We ran PBEsol on a neutral As-on-Sb antisite in CuPt-ordered Ga2AsSb (R3m) (28-atom cell) and found that its DOS near EF (about ±0.4 eV) is 0.039 states/eV per atom. When the (11-20) Al3In2AsSb4 surface (R3m) (6.7 Å film) is calculated with PBE, the CBM depth below vacuum is 4.62 eV. We ran LDA on the (11-20) Al3NiPt surface (P3m1) (4.1 Å film) (remark: doubtful) and found that its DOS near EF (about ±0.2 eV) is 0.520 states/eV per atom. We ran PBE+D3(BJ) on the (1 0 0) Mg3SSeTe surface (Imm2) (8.5 Å film) and found that its CBM depth below vacuum is 3.19 eV. We ran r2SCAN+D3(BJ) on Al5P4As (R3m) and found that its calculated widest gap in the density of states around EF is 1.655 eV and its calculated HOMO-LUMO energy gap ΔEHL is 1.655 eV. When the (1 1 1) SnNb3 surface (Pm-3m) (7.2 Å film) is calculated with PBE, the vacuum work function is 4.23 eV. We ran PBE on the (0 1 0) Cu2GeSe3 surface (Cc) (17.9 Å film) and found that its CBM depth below vacuum is 4.71 eV. When the (1 1 0) Pb2SSe surface (P4/mmm) (6.0 Å film) is calculated with WC, the VBM depth below vacuum is 4.38 eV.